Crystal	Space group	Case	Functional	Result
HP3-SiS2	-	holes	r2SCAN + SOC	S at carrier concentration 1e+18 cm⁻³ and T = 600 K 754 uV/K; S at carrier concentration 1e+19 cm⁻³ and T = 600 K 556 uV/K; S at carrier concentration 1e+20 cm⁻³ and T = 600 K 360 uV/K; S at carrier concentration 1e+21 cm⁻³ and T = 600 K 181 uV/K
hexagonal Gd3AlVS7	P6_3	-	r²SCAN	r.m.s. amplitude of thermal vibration of Gd along the c-axis at T = 298 K 0.089 Å; Gd RMS displacement ⊥ c at 298 K 0.089 Å; r.m.s. amplitude of thermal vibration of Al along the c-axis at T = 298 K 0.076 Å; Al RMS displacement ⊥ c at 298 K 0.092 Å; r.m.s. amplitude of thermal vibration of V along the c-axis at T = 298 K 0.079 Å; V RMS displacement ⊥ c at 298 K 0.079 Å